Relaxed structures from a DFT study of CHC(C)OH adsorbed on Ir(100)

They can include metastable forms and reference structures, such as a clean host or a free molecule. Learned potentials proposed many of the starting structures, and made any amorphous part.

A slab (C3H2Ir80O), relaxed in rev-vdW-DF2 with the first 48 atoms held:
86
Lattice="10.9144 0 0 0 10.9144 0 0 0 25" pbc="T T F"
Ir 0 0 6
Ir 2.729 0 6
Ir 5.457 0 6
Ir 8.186 0 6
Ir 0 2.729 6
Ir 2.729 2.729 6
Ir 5.457 2.729 6
Ir 8.186 2.729 6
Ir 0 5.457 6
Ir 2.729 5.457 6
Ir 5.457 5.457 6
Ir 8.186 5.457 6
Ir 0 8.186 6
Ir 2.729 8.186 6
Ir 5.457 8.186 6
Ir 8.186 8.186 6
Ir 1.364 1.364 7.929
Ir 4.093 1.364 7.929
Ir 6.822 1.364 7.929
Ir 9.55 1.364 7.929
Ir 1.364 4.093 7.929
Ir 4.093 4.093 7.929
Ir 6.822 4.093 7.929
Ir 9.55 4.093 7.929
Ir 1.364 6.822 7.929
Ir 4.093 6.822 7.929
Ir 6.822 6.822 7.929
Ir 9.55 6.822 7.929
Ir 1.364 9.55 7.929
Ir 4.093 9.55 7.929
Ir 6.822 9.55 7.929
Ir 9.55 9.55 7.929
Ir 0 0 9.859
Ir 2.729 0 9.859
Ir 5.457 0 9.859
Ir 8.186 0 9.859
Ir 0 2.729 9.859
Ir 2.729 2.729 9.859
Ir 5.457 2.729 9.859
Ir 8.186 2.729 9.859
Ir 0 5.457 9.859
Ir 2.729 5.457 9.859
Ir 5.457 5.457 9.859
Ir 8.186 5.457 9.859
Ir 0 8.186 9.859
Ir 2.729 8.186 9.859
Ir 5.457 8.186 9.859
Ir 8.186 8.186 9.859
Ir 1.358 1.364 11.808
Ir 4.094 1.357 11.82
Ir 6.827 1.364 11.806
Ir 9.549 1.368 11.817
Ir 1.374 4.085 11.839
Ir 4.092 4.094 11.836
Ir 6.807 4.086 11.842
Ir 9.548 4.095 11.828
Ir 1.366 6.815 11.817
Ir 4.094 6.83 11.818
Ir 6.824 6.82 11.811
Ir 9.551 6.816 11.819
Ir 1.356 9.554 11.8
Ir 4.094 9.558 11.806
Ir 6.83 9.555 11.8
Ir 9.55 9.55 11.812
Ir 8.185 2.724 13.64
Ir 10.909 2.723 13.641
Ir -0.001 5.463 13.643
Ir 8.183 5.465 13.642
Ir 0.001 8.19 13.634
Ir 2.722 8.213 13.624
Ir 5.466 8.211 13.623
Ir 8.185 8.19 13.634
Ir 2.721 10.894 13.63
Ir 5.466 10.896 13.631
Ir 8.186 10.909 13.635
Ir 10.913 10.909 13.635
Ir 2.709 5.52 13.723
Ir 5.473 5.516 13.717
Ir 2.664 2.702 13.753
Ir 5.516 2.711 13.761
C 4.09 3.087 15.002
C 4.121 5.498 15.32
C 3.982 4.202 15.897
H 4.099 6.337 16.026
O 3.751 4.057 17.2
H 3.644 3.106 17.411

A slab (C3H2Ir80O), relaxed in rev-vdW-DF2 with the first 48 atoms held:
86
Lattice="10.9144 0 0 0 10.9144 0 0 0 25" pbc="T T F"
Ir 0 0 6
Ir 2.729 0 6
Ir 5.457 0 6
Ir 8.186 0 6
Ir 0 2.729 6
Ir 2.729 2.729 6
Ir 5.457 2.729 6
Ir 8.186 2.729 6
Ir 0 5.457 6
Ir 2.729 5.457 6
Ir 5.457 5.457 6
Ir 8.186 5.457 6
Ir 0 8.186 6
Ir 2.729 8.186 6
Ir 5.457 8.186 6
Ir 8.186 8.186 6
Ir 1.364 1.364 7.929
Ir 4.093 1.364 7.929
Ir 6.822 1.364 7.929
Ir 9.55 1.364 7.929
Ir 1.364 4.093 7.929
Ir 4.093 4.093 7.929
Ir 6.822 4.093 7.929
Ir 9.55 4.093 7.929
Ir 1.364 6.822 7.929
Ir 4.093 6.822 7.929
Ir 6.822 6.822 7.929
Ir 9.55 6.822 7.929
Ir 1.364 9.55 7.929
Ir 4.093 9.55 7.929
Ir 6.822 9.55 7.929
Ir 9.55 9.55 7.929
Ir 0 0 9.859
Ir 2.729 0 9.859
Ir 5.457 0 9.859
Ir 8.186 0 9.859
Ir 0 2.729 9.859
Ir 2.729 2.729 9.859
Ir 5.457 2.729 9.859
Ir 8.186 2.729 9.859
Ir 0 5.457 9.859
Ir 2.729 5.457 9.859
Ir 5.457 5.457 9.859
Ir 8.186 5.457 9.859
Ir 0 8.186 9.859
Ir 2.729 8.186 9.859
Ir 5.457 8.186 9.859
Ir 8.186 8.186 9.859
Ir 1.367 1.366 11.812
Ir 4.094 1.37 11.819
Ir 6.823 1.371 11.816
Ir 9.551 1.356 11.818
Ir 1.35 4.1 11.842
Ir 4.091 4.091 11.828
Ir 6.831 4.1 11.839
Ir 9.549 4.091 11.835
Ir 1.37 6.822 11.806
Ir 4.092 6.817 11.817
Ir 6.815 6.822 11.808
Ir 9.551 6.829 11.82
Ir 1.373 9.546 11.8
Ir 6.813 9.547 11.8
Ir 9.551 9.543 11.806
Ir 4.093 9.55 11.812
Ir 2.726 2.721 13.642
Ir 5.456 2.723 13.643
Ir 2.728 5.462 13.64
Ir 5.452 5.462 13.641
Ir 0.009 8.205 13.631
Ir 2.729 8.191 13.635
Ir 5.455 8.191 13.635
Ir 8.178 8.206 13.63
Ir 0.009 10.89 13.623
Ir 2.728 10.91 13.634
Ir 5.458 10.911 13.634
Ir 8.179 10.888 13.624
Ir 0.015 2.67 13.717
Ir 8.166 2.667 13.722
Ir 0.059 5.476 13.76
Ir 8.121 5.484 13.754
C 9.547 5.101 15.003
C 9.575 2.69 15.32
C 9.451 3.986 15.899
H 9.556 1.851 16.026
O 9.244 4.132 17.206
H 9.149 5.083 17.42

A slab (C3H2Ir80O), relaxed in rev-vdW-DF2 with the first 48 atoms held:
86
Lattice="10.9144 0 0 0 10.9144 0 0 0 25" pbc="T T F"
Ir 0 0 6
Ir 2.729 0 6
Ir 5.457 0 6
Ir 8.186 0 6
Ir 0 2.729 6
Ir 2.729 2.729 6
Ir 5.457 2.729 6
Ir 8.186 2.729 6
Ir 0 5.457 6
Ir 2.729 5.457 6
Ir 5.457 5.457 6
Ir 8.186 5.457 6
Ir 0 8.186 6
Ir 2.729 8.186 6
Ir 5.457 8.186 6
Ir 8.186 8.186 6
Ir 1.364 1.364 7.929
Ir 4.093 1.364 7.929
Ir 6.822 1.364 7.929
Ir 9.55 1.364 7.929
Ir 1.364 4.093 7.929
Ir 4.093 4.093 7.929
Ir 6.822 4.093 7.929
Ir 9.55 4.093 7.929
Ir 1.364 6.822 7.929
Ir 4.093 6.822 7.929
Ir 6.822 6.822 7.929
Ir 9.55 6.822 7.929
Ir 1.364 9.55 7.929
Ir 4.093 9.55 7.929
Ir 6.822 9.55 7.929
Ir 9.55 9.55 7.929
Ir 0 0 9.859
Ir 2.729 0 9.859
Ir 5.457 0 9.859
Ir 8.186 0 9.859
Ir 0 2.729 9.859
Ir 2.729 2.729 9.859
Ir 5.457 2.729 9.859
Ir 8.186 2.729 9.859
Ir 0 5.457 9.859
Ir 2.729 5.457 9.859
Ir 5.457 5.457 9.859
Ir 8.186 5.457 9.859
Ir 0 8.186 9.859
Ir 2.729 8.186 9.859
Ir 5.457 8.186 9.859
Ir 8.186 8.186 9.859
Ir 1.365 1.359 11.806
Ir 4.088 1.356 11.8
Ir 6.823 1.361 11.811
Ir 9.557 1.379 11.842
Ir 1.372 4.092 11.819
Ir 4.085 4.092 11.806
Ir 6.813 4.092 11.818
Ir 9.549 4.094 11.835
Ir 1.364 6.828 11.808
Ir 4.089 6.83 11.8
Ir 6.829 6.82 11.817
Ir 9.558 6.813 11.839
Ir 4.093 9.55 11.812
Ir 6.827 9.549 11.819
Ir 1.36 9.551 11.817
Ir 9.548 9.552 11.828
Ir 0.005 0.001 13.64
Ir 2.734 0 13.635
Ir 5.453 0.001 13.634
Ir 8.178 0.004 13.641
Ir 2.747 2.72 13.631
Ir 5.433 2.719 13.623
Ir 2.749 5.465 13.63
Ir 5.43 5.464 13.624
Ir 0.005 8.191 13.641
Ir 2.734 8.188 13.635
Ir 5.453 8.185 13.634
Ir 8.181 8.187 13.643
Ir 8.127 2.713 13.717
Ir 8.123 5.477 13.723
Ir 0.018 2.67 13.761
Ir 0.028 5.522 13.753
C 10.558 4.097 15.003
C 8.147 4.064 15.32
C 9.442 4.217 15.895
H 7.308 4.086 16.026
O 9.585 4.473 17.193
H 10.535 4.589 17.402
